DFT results

At the PBEsol+SOC level, CuNiS2 in P63/mmc shows a density of states within about 0.2 eV of the Fermi level of 0.610 states/eV per atom.
At the DFT (r2SCAN) level, orthorhombic Hf₃PN in Cmcm, #63 shows a lattice constant a of 3.374 Å, a lattice constant b of 10.97 Å, a lattice constant c of 8.296 Å, a density of 12.56 g/cm³ and a mean distance to the nearest neighbour of 2.314 Å.
According to DFT-PBEsol, tetragonal MgIn₂ in I4/mmm, #139 (+4.5% uniaxial deformation along [110], cell otherwise fixed) (remark: without LO-TO splitting) has a highest zone-center phonon of 168 cm⁻¹.
At the DFT (r2SCAN) level, Cr2PtB2 in Immm (remark: not the ground state; doubtful) shows a calculated band gap of 0.00 eV.
According to MACE-MPA-0 (machine-learned potential), monoclinic LaPtAl in C2/m, #12 has a shear modulus (Hill average) of 26.52 GPa, a Young's modulus (Hill average) of 70.65 GPa, a Poisson's ratio (Hill average) of 0.332, a longitudinal speed of sound in a polycrystal of 3.538 km/s, a transverse speed of sound in a polycrystal of 1.774 km/s and an elastic Debye temperature of 206.2 K.
At the DFT (r2SCAN) level, trigonal Nb₂MoSe₄Te₂ in P3m1, #156 (remark: doubtful: it includes the strain energy of another functional's geometry) shows a formation energy of -0.74 eV per atom.
At the hybrid DFT (HSE06) level, tetragonal Ta₂Re in I4/mmm, #139 (using the Ta₂Cr cell parameters) shows an elastic constant C13 of 223.0 GPa, an elastic constant C33 of 496.8 GPa, an elastic constant C44 of 174.5 GPa, a Poisson's ratio (Hill average) of 0.283, a longitudinal speed of sound in a polycrystal of 5.400 km/s and a transverse speed of sound in a polycrystal of 2.972 km/s.
According to DFT-PBEsol, MgCd2Te3 in Cm (Cm order) has a formation energy of -0.52 eV per atom.
According to hybrid DFT (HSE06), cubic Pt₂Si in Fm3̄m, #225 has a calculated band gap of 0.00 eV.
At the TM level, monoclinic Mg₄Zn₃CdS₈ in C2, #5 shows an electron effective mass of 0.23 electron masses.
According to r²SCAN+D3(BJ), trigonal Sn₃S₂Se₄ in P3̄m1, #164 (ordered, space group P3̄m1, 33% unlike pairs) has a formation energy of -0.48 eV per atom.
At the DFT-PBEsol level, monoclinic V₃WTi₂C₆ in C2/m, #12 (using the Nb₃WTi₂C₆ cell parameters) shows a density of states within about 0.4 eV of the Fermi level of 0.495 states/eV per atom.